crystal; method; remark; result
β-AlGa0.75In0.25O3/β-Ga1.5Al0.5O3 heterojunction grown on β-AlGa0.75In0.25O3(−201); a dielectric-dependent hybrid+SOC; -; "CBM of β-Ga1.5Al0.5O3 relative to β-AlGa0.75In0.25O3 -0.302 eV; computed Eg(β-AlGa0.75In0.25O3) 5.769 eV; computed Eg(β-Ga1.5Al0.5O3) 5.459 eV"
Ga0.6875Al0.3125As/In0.0625Al0.5625Ga0.375As0.75P0.25 heterojunction grown on GaAs(001); HSE06+SOC; -; "CBM of In0.0625Al0.5625Ga0.375As0.75P0.25 relative to Ga0.6875Al0.3125As -0.023 eV; VBM of Ga0.6875Al0.3125As relative to In0.0625Al0.5625Ga0.375As0.75P0.25 0.231 eV; computed Eg(Al0.3125Ga0.6875As) 1.718 eV; computed Eg(In0.0625Al0.5625Ga0.375As0.75P0.25) 1.926 eV"
β-AlGaO3/β-Ga1.75Al0.25O3 heterojunction grown on β-Ga2O3(010); a dielectric-dependent hybrid+SOC; -; "CBM of β-Ga1.75Al0.25O3 relative to β-AlGaO3 -0.825 eV; computed Eg(β-AlGaO3) 6.116 eV; computed Eg(β-Ga1.75Al0.25O3) 5.240 eV"
Ge0.53125Si0.46875/Si heterojunction grown on Si0.5Ge0.5(001); HSE06+SOC; -; "CBM of Si relative to Ge0.53125Si0.46875 -0.466 eV; VBM of Ge0.53125Si0.46875 relative to Si 0.293 eV; computed Eg(Si0.46875Ge0.53125) 0.965 eV; computed Eg(Si) 0.793 eV"
GaAs/In0.1875Ga0.8125As0.9375P0.0625 heterojunction grown on GaAs(110); HSE06+SOC; -; "CBM of In0.1875Ga0.8125As0.9375P0.0625 relative to GaAs -0.108 eV; VBM of GaAs relative to In0.1875Ga0.8125As0.9375P0.0625 -0.063 eV; computed Eg(GaAs) 1.304 eV; computed Eg(In0.1875Ga0.8125As0.9375P0.0625) 1.133 eV"
Ga0.625In0.375P/Al0.25In0.75P heterojunction grown on GaAs(001); HSE06+SOC; -; "CBM of Al0.25In0.75P relative to Ga0.625In0.375P -0.020 eV; VBM of Ga0.625In0.375P relative to Al0.25In0.75P 0.071 eV; computed Eg(In0.375Ga0.625P) 1.951 eV; computed Eg(In0.75Al0.25P) 2.002 eV"
Ga0.75Al0.25Sb/Ga0.1875In0.8125As heterojunction grown on InAs(001); HSE06+SOC; -; "CBM of Ga0.1875In0.8125As relative to Ga0.75Al0.25Sb -1.083 eV; VBM of Ga0.75Al0.25Sb relative to Ga0.1875In0.8125As 0.448 eV; computed Eg(Al0.25Ga0.75Sb) 0.898 eV; computed Eg(In0.8125Ga0.1875As) 0.262 eV"
Sr0.5Ba0.5ZrO3/SrHfO3 heterojunction grown on SrHfO3(001); a dielectric-dependent hybrid+SOC; this method failed a lab check: barrier for electrons; CBM of SrHfO3 relative to Sr0.5Ba0.5ZrO3 0.807 eV
β-Al0.25In0.5Ga1.25O3/β-Al0.25Ga1.75O3 on β-Ga2O3(010); a dielectric-dependent hybrid+SOC; -; "CBM of β-Al0.25Ga1.75O3 relative to β-Al0.25In0.5Ga1.25O3 0.536 eV; computed Eg(β-Al0.25In0.5Ga1.25O3) 4.582 eV; computed Eg(β-Al0.25Ga1.75O3) 5.240 eV"
AlP/Ga0.3125Al0.6875P heterojunction grown on GaAs(001); HSE06+SOC; -; "CBM of Ga0.3125Al0.6875P relative to AlP 0.160 eV; VBM of AlP relative to Ga0.3125Al0.6875P -0.208 eV; computed Eg(AlP) 1.886 eV; computed Eg(Al0.6875Ga0.3125P) 1.838 eV"
AlP0.25As0.75/Al0.8125In0.1875P heterojunction grown on AlP0.25As0.75(001); HSE06+SOC; -; "CBM of Al0.8125In0.1875P relative to AlP0.25As0.75 -0.136 eV; VBM of AlP0.25As0.75 relative to Al0.8125In0.1875P 0.244 eV; computed Eg(AlAs0.75P0.25) 1.999 eV; computed Eg(In0.1875Al0.8125P) 2.107 eV"
Sr0.5Ca0.5HfO3/Sr0.5Pb0.5HfO3 on KNbO3(001); a dielectric-dependent hybrid+SOC; this method failed a lab check: barrier for electrons; CBM of Sr0.5Pb0.5HfO3 relative to Sr0.5Ca0.5HfO3 -1.451 eV
In0.875Al0.125As0.6875P0.3125/InP0.375As0.625 heterojunction grown on GaSb(001); HSE06+SOC; -; "CBM of InP0.375As0.625 relative to In0.875Al0.125As0.6875P0.3125 -0.130 eV; VBM of In0.875Al0.125As0.6875P0.3125 relative to InP0.375As0.625 0.009 eV; computed Eg(In0.875Al0.125As0.6875P0.3125) 0.639 eV; computed Eg(InAs0.625P0.375) 0.517 eV"
Mg0.4375Zn0.5625Se/Cd0.8125Zn0.1875S heterojunction grown on InP(001); HSE06+SOC; -; "CBM of Cd0.8125Zn0.1875S relative to Mg0.4375Zn0.5625Se -0.730 eV; VBM of Mg0.4375Zn0.5625Se relative to Cd0.8125Zn0.1875S 0.237 eV; computed Eg(Zn0.5625Mg0.4375Se) 2.645 eV; computed Eg(Zn0.1875Cd0.8125S) 2.152 eV"
GaSb0.375As0.625/Al0.25In0.75P heterojunction grown on GaAs(001); HSE06+SOC; -; "CBM of Al0.25In0.75P relative to GaSb0.375As0.625 0.086 eV; VBM of GaSb0.375As0.625 relative to Al0.25In0.75P 1.057 eV; computed Eg(GaAs0.625Sb0.375) 0.859 eV; computed Eg(In0.75Al0.25P) 2.002 eV"
Al0.1875In0.8125Sb/In0.6875Al0.3125As0.8125Sb0.1875 heterojunction grown on InP0.4375Sb0.5625(001); HSE06+SOC; -; "CBM of In0.6875Al0.3125As0.8125Sb0.1875 relative to Al0.1875In0.8125Sb -0.561 eV; VBM of Al0.1875In0.8125Sb relative to In0.6875Al0.3125As0.8125Sb0.1875 0.470 eV; computed Eg(In0.8125Al0.1875Sb) 0.488 eV; computed Eg(In0.6875Al0.3125As0.8125Sb0.1875) 0.396 eV"
MgS0.4375Se0.3125Te0.25/Mg0.6875Zn0.3125Se heterojunction grown on InP(001); HSE06+SOC; -; "CBM of Mg0.6875Zn0.3125Se relative to MgS0.4375Se0.3125Te0.25 -0.278 eV; VBM of MgS0.4375Se0.3125Te0.25 relative to Mg0.6875Zn0.3125Se 0.267 eV; computed Eg(MgS0.4375Se0.3125Te0.25) 3.005 eV; computed Eg(Zn0.3125Mg0.6875Se) 2.995 eV"
ZnTe0.1875Se0.8125/Cd0.0625Zn0.9375Se heterojunction grown on ZnSe(001); HSE06+SOC; -; "CBM of Cd0.0625Zn0.9375Se relative to ZnTe0.1875Se0.8125 -0.136 eV; VBM of ZnTe0.1875Se0.8125 relative to Cd0.0625Zn0.9375Se 0.361 eV; computed Eg(ZnSe0.8125Te0.1875) 2.005 eV; computed Eg(Zn0.9375Cd0.0625Se) 2.230 eV"
Mg0.5Hg0.5S/Zn0.375Cd0.625S0.4375Se0.5625 heterojunction grown on InP(001); HSE06+SOC; -; "CBM of Zn0.375Cd0.625S0.4375Se0.5625 relative to Mg0.5Hg0.5S 0.252 eV; VBM of Mg0.5Hg0.5S relative to Zn0.375Cd0.625S0.4375Se0.5625 -0.347 eV; computed Eg(Hg0.5Mg0.5S) 1.959 eV; computed Eg(Zn0.375Cd0.625S0.4375Se0.5625) 1.864 eV"
Al0.9375In0.0625P/AlP0.75As0.25 heterojunction grown on In0.25Al0.75P(001); HSE06+SOC; -; "CBM of AlP0.75As0.25 relative to Al0.9375In0.0625P 0.027 eV; VBM of Al0.9375In0.0625P relative to AlP0.75As0.25 -0.088 eV; computed Eg(In0.0625Al0.9375P) 2.082 eV; computed Eg(AlAs0.25P0.75) 2.021 eV"
GaAs/Al0.8125In0.1875P heterojunction grown on GaAs(110); HSE06+SOC; -; "CBM of Al0.8125In0.1875P relative to GaAs -0.015 eV; VBM of GaAs relative to Al0.8125In0.1875P 0.855 eV; computed Eg(GaAs) 1.304 eV; computed Eg(In0.1875Al0.8125P) 2.145 eV"
Mg0.0625Cd0.9375S/Hg0.6875Zn0.3125S0.25Se0.75 heterojunction grown on InP(001); HSE06+SOC; -; "CBM of Hg0.6875Zn0.3125S0.25Se0.75 relative to Mg0.0625Cd0.9375S -0.835 eV; VBM of Mg0.0625Cd0.9375S relative to Hg0.6875Zn0.3125S0.25Se0.75 -0.851 eV; computed Eg(Cd0.9375Mg0.0625S) 2.203 eV; computed Eg(Hg0.6875Zn0.3125S0.25Se0.75) 0.516 eV"
Al0.625Ga0.375As0.75Sb0.25/In0.1875Al0.0625Ga0.75As heterojunction grown on GaAs(001); HSE06+SOC; -; "CBM of In0.1875Al0.0625Ga0.75As relative to Al0.625Ga0.375As0.75Sb0.25 -0.373 eV; VBM of Al0.625Ga0.375As0.75Sb0.25 relative to In0.1875Al0.0625Ga0.75As 0.075 eV; computed Eg(Al0.625Ga0.375As0.75Sb0.25) 1.420 eV; computed Eg(In0.1875Al0.0625Ga0.75As) 1.122 eV"
Ge0.21875Si0.78125/Ge0.03125Si0.96875 heterojunction grown on Si(001); HSE06+SOC; -; "CBM of Ge0.03125Si0.96875 relative to Ge0.21875Si0.78125 -0.056 eV; VBM of Ge0.21875Si0.78125 relative to Ge0.03125Si0.96875 0.197 eV; computed Eg(Si0.78125Ge0.21875) 0.956 eV; computed Eg(Si0.96875Ge0.03125) 1.097 eV"
Zn0.4375Cd0.375Mg0.1875Se/InP on InP(110); HSE06+SOC; this method failed a lab check: barrier for electrons; CBM of InP relative to Zn0.4375Cd0.375Mg0.1875Se -0.097 eV
β-AlGaO3/β-Ga2O3 heterojunction grown on β-Ga2O3(010); a dielectric-dependent hybrid+SOC; -; "CBM of β-Ga2O3 relative to β-AlGaO3 -1.058 eV; computed Eg(β-AlGaO3) 6.116 eV; computed Eg(β-Ga2O3) 5.041 eV"
MgTe0.9375S0.0625/Mg0.0625Cd0.9375Te heterojunction grown on CdTe(001); HSE06+SOC; -; "CBM of Mg0.0625Cd0.9375Te relative to MgTe0.9375S0.0625 -0.848 eV; VBM of MgTe0.9375S0.0625 relative to Mg0.0625Cd0.9375Te -0.606 eV; computed Eg(MgS0.0625Te0.9375) 2.813 eV; computed Eg(Cd0.9375Mg0.0625Te) 1.359 eV"
Al0.6875In0.3125As/In0.5625Ga0.4375As0.8125P0.1875 heterojunction grown on InP(001); HSE06+SOC; -; "CBM of In0.5625Ga0.4375As0.8125P0.1875 relative to Al0.6875In0.3125As -0.715 eV; VBM of Al0.6875In0.3125As relative to In0.5625Ga0.4375As0.8125P0.1875 -0.228 eV; computed Eg(In0.3125Al0.6875As) 1.709 eV; computed Eg(In0.5625Ga0.4375As0.8125P0.1875) 0.766 eV"
Si/Ge0.125Si0.875 heterojunction grown on Si0.75Ge0.25(001); HSE06+SOC; -; "CBM of Ge0.125Si0.875 relative to Si 0.099 eV; VBM of Si relative to Ge0.125Si0.875 -0.063 eV; computed Eg(Si) 0.961 eV; computed Eg(Si0.875Ge0.125) 0.997 eV"
BaTiO3/YInO3 on PrScO3(001); a dielectric-dependent hybrid+SOC; this method failed a lab check: barrier for electrons; CBM of YInO3 relative to BaTiO3 1.329 eV
Ge0.25Si0.75/Ge0.71875Si0.28125 heterojunction grown on Ge0.25Si0.75(001); HSE06+SOC; -; "CBM of Ge0.71875Si0.28125 relative to Ge0.25Si0.75 0.216 eV; VBM of Ge0.25Si0.75 relative to Ge0.71875Si0.28125 -0.486 eV; computed Eg(Si0.75Ge0.25) 1.020 eV; computed Eg(Si0.28125Ge0.71875) 0.750 eV"
In0.9375Al0.0625As0.5625P0.4375/InP heterojunction grown on InP(001); HSE06+SOC; -; "CBM of InP relative to In0.9375Al0.0625As0.5625P0.4375 0.178 eV; VBM of In0.9375Al0.0625As0.5625P0.4375 relative to InP 0.313 eV; computed Eg(In0.9375Al0.0625As0.5625P0.4375) 0.893 eV; computed Eg(InP) 1.384 eV"